Simulation summary

| formula | space group | theory | remark | magnetic moment [μB/atom] |
|---|---|---|---|---|
| Pd6B | Fddd | r²SCAN | - | 0.00 |
| K4Zn5W6O25 | R3, No. 146 | r²SCAN | - | 0.00 |
| Hf3ZrTi5 | P-62m, No. 189 | LDA | - | 0.00 |
| MnNb3O6 | P6322, No. 182 | r²SCAN | - | 0.43 |
| Sc8Si5 | I4/mcm, No. 140 | r²SCAN | the magnetic order is undecided | 0.23 |
| CuTaSe2 | P63mc, No. 186 | r²SCAN | - | 0.00 |
| MgNi2O3 | Fm-3m, No. 225 | r²SCAN | - | 0.00 |
| Ti4Si2Te | Cmce | r²SCAN | - | 0.00 |
| Fe2TiSi | F-43m, No. 216 | r²SCAN | - | 1.13 |
| ZrZnGa22As24 | Imm2, No. 44 | r²SCAN | - | 0.00 |
| Tl2TaO4 | I4/mmm, No. 139 | r²SCAN | the magnetic order is undecided | 0.04 |
| CoSc5Se5 | C2/m, No. 12 | PBEsol | - | 0.00 |
| VMoC2 | P63/mmc | r²SCAN | - | 0.00 |
| Tm2Ge2O7 | Fd-3m | r²SCAN | 4f moments left out | 0.00 |
| AuRhS2 | P63/mmc, No. 194 | r²SCAN+rVV10 | - | 0.00 |
| Sr8Hf3Ge5O24 | P4/m, No. 83 | r²SCAN | - | 0.00 |